Calculated properties

Within DFT (r2SCAN), Fe<sub>2</sub>LaGeP (I4mm, #107) is found to have a La 5d orbital occupancy per atom of 2.3, a mean energy of the filled lanthanum 5d states measured from the Fermi level of -2.89 eV, a La 4f orbital occupancy per atom of 0.2, a mean energy of the filled lanthanum 4f states measured from the Fermi level of -1.94 eV, a Fe 3d orbital occupancy per atom of 6.8 and a mean energy of the filled iron 3d states measured from the Fermi level of -2.55 eV. Within DFT (r2SCAN), Ga<sub>2</sub>Ir<sub>2</sub>MgY (P-3m1, #164) is found to have an Y 4d orbital occupancy per atom of 2.0, a mean energy of the filled yttrium 4d states measured from the Fermi level of -2.58 eV, an Ir 5d orbital occupancy per atom of 8.2, a mean energy of the filled iridium 5d states measured from the Fermi level of -2.77 eV, a Ga 4s orbital occupancy per atom of 1.2 and a mean energy of the filled gallium 4s states measured from the Fermi level of -7.31 eV. C<sub>9</sub>H<sub>9</sub>Cl<sub>2</sub>NO (P-1, #2) was studied in r²SCAN+rVV10, where its C 2p orbital occupancy per atom equals 2.7, its normalized first moment of the occupied C 2p projected density of states about the VBM equals -4.62 eV, its H 1s orbital occupancy per atom equals 0.6, its normalized first moment of the occupied H 1s projected density of states about the VBM equals -4.88 eV, its O 2p orbital occupancy per atom equals 4.6 and its normalized first moment of the occupied O 2p projected density of states about the VBM equals -2.88 eV. Within DFT (r2SCAN), Ho2Ni2Pb (Cmmm) is found to have a Ho 5d orbital occupancy per atom of 2.2, a mean energy of the filled holmium 5d states measured from the Fermi level of -2.42 eV, a Ni 3d orbital occupancy per atom of 8.9, a mean energy of the filled nickel 3d states measured from the Fermi level of -1.95 eV, a Pb 6s orbital occupancy per atom of 1.5 and a mean energy of the filled lead 6s states measured from the Fermi level of -9.07 eV. Within DFT (r2SCAN), Ru2GeP (P21/c) is found to have a Ru 4d orbital occupancy per atom of 7.4, a mean energy of the filled ruthenium 4d states measured from the Fermi level of -2.78 eV, a Ge 4s orbital occupancy per atom of 1.3, a mean energy of the filled germanium 4s states measured from the Fermi level of -9.11 eV, a Ge 4p orbital occupancy per atom of 2.6 and a mean energy of the filled germanium 4p states measured from the Fermi level of -3.86 eV. Within DFT (r2SCAN), Ag2GaAl3 (P63/mmc) is found to have an Ag 4d orbital occupancy per atom of 9.8, a mean energy of the filled silver 4d states measured from the Fermi level of -5.80 eV, a Ga 4s orbital occupancy per atom of 1.1, a mean energy of the filled gallium 4s states measured from the Fermi level of -5.66 eV, a Ga 4p orbital occupancy per atom of 2.0 and a mean energy of the filled gallium 4p states measured from the Fermi level of -4.48 eV. Ga<sub>4</sub>Ir<sub>2</sub>NiSr (R-3m, #166) was studied in DFT (r2SCAN), where its Ni 3d orbital occupancy per atom equals 8.9, its mean energy of the filled nickel 3d states measured from the Fermi level equals -2.07 eV, its Ir 5d orbital occupancy per atom equals 8.1, its mean energy of the filled iridium 5d states measured from the Fermi level equals -2.96 eV, its Ga 4s orbital occupancy per atom equals 1.2 and its mean energy of the filled gallium 4s states measured from the Fermi level equals -7.03 eV. Within DFT (r2SCAN), Ga<sub>2</sub>Cu<sub>2</sub>Ni<sub>3</sub> (C2/m, #12) is found to have a Ni 3d orbital occupancy per atom of 8.9, a mean energy of the filled nickel 3d states measured from the Fermi level of -1.80 eV, a Cu 3d orbital occupancy per atom of 9.7, a mean energy of the filled copper 3d states measured from the Fermi level of -3.32 eV, a Ga 4s orbital occupancy per atom of 1.3 and a mean energy of the filled gallium 4s states measured from the Fermi level of -7.45 eV. Within DFT (r2SCAN), BaPd2Ga2 (P21/c) is found to have a Ga 4p orbital occupancy per atom of 2.3 and a mean energy of the filled gallium 4p states measured from the Fermi level of -2.53 eV. Within DFT (r2SCAN), Ga<sub>4</sub>Cu<sub>4</sub>Sr (I4/m, #87) is found to have a Cu 3d orbital occupancy per atom of 9.7, a mean energy of the filled copper 3d states measured from the Fermi level of -3.75 eV, a Ga 4s orbital occupancy per atom of 1.2, a mean energy of the filled gallium 4s states measured from the Fermi level of -6.87 eV, a Ga 4p orbital occupancy per atom of 2.6 and a mean energy of the filled gallium 4p states measured from the Fermi level of -3.80 eV. Within DFT (r2SCAN), Cu<sub>2</sub>Sr (P6/mmm, #191) is found to have a Cu 3d orbital occupancy per atom of 9.9 and a mean energy of the filled copper 3d states measured from the Fermi level of -2.97 eV. Mn2RuZnN (P4/mmm) was studied in DFT (r2SCAN), where its N 2p orbital occupancy per atom equals 4.2 and its mean energy of the filled nitrogen 2p states measured from the Fermi level equals -6.81 eV. H<sub>2</sub>BOF<sub>3</sub>·H<sub>2</sub>O (P2<sub>1</sub>/c, #14) was studied in r²SCAN+rVV10, where its F 2p orbital occupancy per atom equals 5.5 and its normalized first moment of the occupied F 2p projected density of states about the VBM equals -2.24 eV. InAuPdHf (F-43m, #216) was studied in DFT (r2SCAN), where its Hf 5d orbital occupancy per atom equals 3.0, its mean energy of the filled hafnium 5d states measured from the Fermi level equals -2.91 eV, its Pd 4d orbital occupancy per atom equals 9.3, its mean energy of the filled palladium 4d states measured from the Fermi level equals -3.38 eV, its Au 5d orbital occupancy per atom equals 9.5 and its mean energy of the filled gold 5d states measured from the Fermi level equals -5.58 eV. Within r²SCAN+rVV10, PuAgBa<sub>3</sub>S<sub>6</sub> (R-3c, #167) is found to have an Ag 4d orbital occupancy per atom of 9.9, a normalized first moment of the occupied Ag 4d projected density of states about the VBM of -2.74 eV, a Ba 5p orbital occupancy per atom of 6.0, a normalized first moment of the occupied Ba 5p projected density of states about the VBM of -12.15 eV, a Pu 6d orbital occupancy per atom of 2.9 and a Pu 5f orbital occupancy per atom of 5.0. gamma-SnCu<sub>3</sub> (Fm-3m, #225) was studied in DFT (r2SCAN), where its Cu 3d orbital occupancy per atom equals 9.8, its mean energy of the filled copper 3d states measured from the Fermi level equals -3.54 eV, its Sn 5s orbital occupancy per atom equals 1.5, its mean energy of the filled tin 5s states measured from the Fermi level equals -8.57 eV, its Sn 5p orbital occupancy per atom equals 3.5 and its mean energy of the filled tin 5p states measured from the Fermi level equals -4.23 eV. Within DFT (r2SCAN), AuYLa<sub>2</sub> (P4mm, #99) is found to have a La 5d orbital occupancy per atom of 2.3, a mean energy of the filled lanthanum 5d states measured from the Fermi level of -1.00 eV, a La 4f orbital occupancy per atom of 0.1, a mean energy of the filled lanthanum 4f states measured from the Fermi level of -0.73 eV, an Y 4d orbital occupancy per atom of 2.0 and a mean energy of the filled yttrium 4d states measured from the Fermi level of -1.69 eV. Within DFT (r2SCAN), ordered Hf<sub>0.75</sub>Ti<sub>0.25</sub>N (R-3m, #166) is found to have a Hf 5d orbital occupancy per atom of 2.4, a mean energy of the filled hafnium 5d states measured from the Fermi level of -4.91 eV, a Ti 3d orbital occupancy per atom of 2.5, a mean energy of the filled titanium 3d states measured from the Fermi level of -3.48 eV, a N 2p orbital occupancy per atom of 4.2 and a mean energy of the filled nitrogen 2p states measured from the Fermi level of -5.80 eV. Within r²SCAN+rVV10, CsRb2GaBi2 (Ibam) is found to have a Cs 5p orbital occupancy per atom of 6.0, a normalized first moment of the occupied Cs 5p projected density of states about the VBM of -10.18 eV, a Rb 4p orbital occupancy per atom of 6.0, a normalized first moment of the occupied Rb 4p projected density of states about the VBM of -12.23 eV, a Ga 4s orbital occupancy per atom of 1.2 and a normalized first moment of the occupied Ga 4s projected density of states about the VBM of -5.68 eV. GaAu<sub>2</sub>La<sub>5</sub> (I4/mcm, #140) was studied in DFT (r2SCAN), where its La 5d orbital occupancy per atom equals 2.2, its mean energy of the filled lanthanum 5d states measured from the Fermi level equals -1.56 eV, its La 4f orbital occupancy per atom equals 0.1, its mean energy of the filled lanthanum 4f states measured from the Fermi level equals -1.30 eV, its Au 5d orbital occupancy per atom equals 9.5 and its mean energy of the filled gold 5d states measured from the Fermi level equals -5.02 eV. Nb<sub>2</sub>ZrIn<sub>2</sub>S<sub>6</sub> (R32, #155) was studied in r²SCAN+rVV10, where its In 5s orbital occupancy per atom equals 1.7, its mean energy of the filled indium 5s states measured from the Fermi level equals -3.60 eV, its In 5p orbital occupancy per atom equals 1.1, its Zr 4d orbital occupancy per atom equals 2.9, its Nb 4d orbital occupancy per atom equals 4.1 and its S 3p orbital occupancy per atom equals 4.5. Within DFT (r2SCAN), La4Cu2In5 (P2/m) is found to have an In 5s orbital occupancy per atom of 1.2, a mean energy of the filled indium 5s states measured from the Fermi level of -5.31 eV, an In 5p orbital occupancy per atom of 2.0 and a mean energy of the filled indium 5p states measured from the Fermi level of -1.92 eV. Within DFT (r2SCAN), KC2N3 (P21/c) is found to have a K 3p orbital occupancy per atom of 6.0, a normalized first moment of the occupied K 3p projected density of states about the VBM of -11.92 eV, a C 2p orbital occupancy per atom of 2.0, a normalized first moment of the occupied C 2p projected density of states about the VBM of -5.15 eV, a N 2p orbital occupancy per atom of 3.8 and a normalized first moment of the occupied N 2p projected density of states about the VBM of -3.02 eV. Al<sub>3</sub>AgMg<sub>2</sub> (R-3m, #166) was studied in DFT (r2SCAN), where its Ag 4d orbital occupancy per atom equals 9.7, its mean energy of the filled silver 4d states measured from the Fermi level equals -6.31 eV, its Al 3p orbital occupancy per atom equals 2.8 and its mean energy of the filled aluminum 3p states measured from the Fermi level equals -3.77 eV. Within DFT (r2SCAN), AuCa<sub>2</sub>SrN (P4/mmm, #123) is found to have an Au 5d orbital occupancy per atom of 9.9, a mean energy of the filled gold 5d states measured from the Fermi level of -4.44 eV, a N 2p orbital occupancy per atom of 4.9 and a mean energy of the filled nitrogen 2p states measured from the Fermi level of -1.93 eV. Within DFT (r2SCAN), Ir<sub>3</sub>CoLa<sub>2</sub>As<sub>4</sub> (P-4m2, #115) is found to have a La 5d orbital occupancy per atom of 2.3, a mean energy of the filled lanthanum 5d states measured from the Fermi level of -2.86 eV, a La 4f orbital occupancy per atom of 0.2, a mean energy of the filled lanthanum 4f states measured from the Fermi level of -1.84 eV, a Co 3d orbital occupancy per atom of 7.8 and a mean energy of the filled cobalt 3d states measured from the Fermi level of -2.04 eV. Within DFT (r2SCAN), AuIrNb<sub>6</sub> (Pm-3, #200) is found to have a Nb 4d orbital occupancy per atom of 4.2, a mean energy of the filled niobium 4d states measured from the Fermi level of -2.28 eV, an Ir 5d orbital occupancy per atom of 7.8, a mean energy of the filled iridium 5d states measured from the Fermi level of -3.60 eV, an Au 5d orbital occupancy per atom of 9.4 and a mean energy of the filled gold 5d states measured from the Fermi level of -5.79 eV. MoEr<sub>2</sub>O<sub>6</sub> (C2/c, #15) was studied in DFT (r2SCAN), where its Er 5d orbital occupancy per atom equals 1.2, its normalized first moment of the occupied Er 5d projected density of states about the VBM equals -3.07 eV, its Mo 4d orbital occupancy per atom equals 3.3, its normalized first moment of the occupied Mo 4d projected density of states about the VBM equals -5.16 eV, its O 2p orbital occupancy per atom equals 4.8 and its normalized first moment of the occupied O 2p projected density of states about the VBM equals -2.82 eV. Within r²SCAN+U, CuTl<sub>2</sub>NaF<sub>8</sub> (P-1, #2) is found to have a F 2p orbital occupancy per atom of 5.6 and a mean energy of the filled fluorine 2p states measured from the Fermi level of -5.00 eV. Within r²SCAN+rVV10, C<sub>7</sub>H<sub>12</sub>N<sub>6</sub> (P-1, #2) is found to have a C 2p orbital occupancy per atom of 2.7, a normalized first moment of the occupied C 2p projected density of states about the VBM of -5.79 eV, a H 1s orbital occupancy per atom of 0.6, a normalized first moment of the occupied H 1s projected density of states about the VBM of -6.33 eV, a N 2p orbital occupancy per atom of 3.7 and a normalized first moment of the occupied N 2p projected density of states about the VBM of -4.96 eV. Within r²SCAN+rVV10, C<sub>8</sub>H<sub>14</sub>N<sub>2</sub>O<sub>7</sub>S<sub>2</sub> (P2/c, #13) is found to have a C 2p orbital occupancy per atom of 2.5, a normalized first moment of the occupied C 2p projected density of states about the VBM of -5.70 eV, a H 1s orbital occupancy per atom of 0.5, a normalized first moment of the occupied H 1s projected density of states about the VBM of -5.85 eV, an O 2p orbital occupancy per atom of 4.5 and a normalized first moment of the occupied O 2p projected density of states about the VBM of -4.55 eV. Within r²SCAN+rVV10, TaMnS<sub>4</sub> (Pmn2<sub>1</sub>, #31) is found to have a Mn 3d orbital occupancy per atom of 5.3, a mean energy of the filled manganese 3d states measured from the Fermi level of -3.96 eV, a Ta 5d orbital occupancy per atom of 3.7, a S 3p orbital occupancy per atom of 4.5 and a mean energy of the filled sulfur 3p states measured from the Fermi level of -3.77 eV.